With LDA, we obtain for Mo1 O2 (I41/amd, no. 141) (remark: doubtful: it includes the strain energy of another functional's geometry) a relative energy E_rel (reference: Fd-3m structure) of 1.93 meV per atom. Calculations on 2H-SnS2 (P-3m1, no. 164) with PBE+D3(BJ) yield a relative energy E_rel (reference: Fd-3m structure) of -5.06 meV per atom. Calculations on β-Si3N4 with revPBE (remark: doubtful: it includes the strain energy of another functional's geometry) yield a relative energy E_rel (reference: Fd-3m structure) of -136.0 meV per atom. With MACE-MPA-0 (machine-learned potential), we obtain for In1 Li1 (R-3m, no. 166) a relative energy E_rel (reference: Fd-3m structure) of 75.38 meV per atom. Calculations on beta-quartz GeO2 (P6222) with SevenNet-0 (machine-learned potential) yield a relative energy E_rel (reference: Fd-3m structure) of -68.25 meV per atom. With PET-OMat-S (machine-learned potential), we obtain for Ag2 Mg1 (Cmcm, no. 63) a relative energy E_rel (reference: Fd-3m structure) of -108.8 meV per atom.